DFT results

Formula & Symmetry & Theory & Resistivity times mean free path along worst axis [×10⁻¹⁶ Ω m²] \\
\hline
Co$_2$C & No. 58 & DFT-r2SCAN & 29.5 \\